{"formula": "palladium disulfide (PdS2)", "sg": "P-3m1", "xc": "SCAN", "remark": "doubtful", "mean magnitude of the group velocity on the Fermi surface [10⁵ m/s]": 4.240}
{"formula": "Heusler Co2FeGe", "sg": "Fm-3m", "xc": "DFT-PBEsol", "mean magnitude of the group velocity on the Fermi surface [10⁵ m/s]": 2.504, "maximum spin magnetic moment on a single atom [μ_B]": 2.749, "polarization-averaged intraband plasma energy [eV]": 5.938, "direction-averaged resistivity scaling figure of merit (ρ0λ) [10⁻¹⁶ Ω m²]": 8.309}
{"formula": "Ti3Ag", "sg": "Pm-3m", "xc": "SCAN", "remark": "doubtful", "mean magnitude of the group velocity on the Fermi surface [10⁵ m/s]": 1.708}
{"formula": "AuLiSnZn", "sg": "F-43m", "xc": "r²SCAN+D3(BJ)", "remark": "doubtful", "mean magnitude of the group velocity on the Fermi surface [10⁵ m/s]": 11.32}